Calculated properties

crystal, space group, case, theory, remark, ionization energy [eV]
NaNdO2(001) surface, "I41/amd, tetragonal", "O-terminated, with NaNd beneath, from the bulk band edges", r2SCAN meta-GGA, 4f levels left out, 4.35
Mg2RuH6(110) surface, "Fm-3m, cubic", "terminated by a half-occupied layer of H, with Mg2RuH2 beneath, from the bulk band edges", HSE06 hybrid DFT, -, 7.09
Bi4GeS7(0001) surface, "P-3m1, trigonal", "S-terminated, with Bi, S and Bi beneath, from the bulk band edges", r2SCAN+rVV10, -, 6.20
Ca3Cu2Zn2P4, P-3m1, "(0001) surface, ending in Zn over P, from the bulk band edges", HSE06 hybrid DFT, -, 3.83
Ba2CuWO6, I4/mmm, "(112) surface, ending in half a plane of O over O and Ba2CuWO2, from the bulk band edges", r2SCAN meta-GGA, -, 5.97
Co2Si-type distrontium germanide(101) surface, -, "Sr-terminated, with Ge beneath, from the bulk band edges", r2SCAN meta-GGA, -, 2.70
ordered Hg0.5Zn0.5S(110) surface, "Pmc21, orthorhombic", "HgZnS2-terminated, with HgZnS2 beneath, from the bulk band edges", r2SCAN meta-GGA, -, 5.96
LaNiSb, F-43m, "(111) surface, ending in half a plane of La over Sb, from the bulk band edges", HSE06 hybrid DFT, -, 2.11
BiAlS3(001) surface, "P21/c, monoclinic", "Bi-terminated, with S and S beneath, from the bulk band edges", HSE06 hybrid DFT, -, 5.37
ordered AlAs0.5P0.5(100) surface, "P-4m2, tetragonal", "AlAs-terminated, with AlP beneath, from the bulk band edges", r2SCAN meta-GGA, -, 5.78
Cs3PuO4(OH)2·3H2O(11-1) surface, "C2/c, monoclinic", "H-terminated, with 2 Cs beneath, from the bulk band edges", HSE06 hybrid DFT, -, 5.79
disodium peroxide(10-10) surface, "P-62m, hexagonal", "Na-terminated, with 2 O, Na and Na2O2 beneath, from the bulk band edges", HSE06 hybrid DFT, -, 4.61